## Hg$_{2}$Cd$_{6}$S$_{7}$Se (P3m1), +2% biaxial strain in the (11-20) plane
r2SCAN meta-GGA results
ΔE vs. the undeformed cell: 4.765 meV/atom
average of the two in-plane principal stresses (tension taken as positive): 1.592 GPa

## Pt$_{3}$O$_{4}$ (Pm$\bar{3}$n), -1.5% uniaxial strain along [001]
r2SCAN meta-GGA results
ΔE vs. the undeformed cell: 2.013 meV/atom
uniaxial tensile stress (negative in compression): -3.289 GPa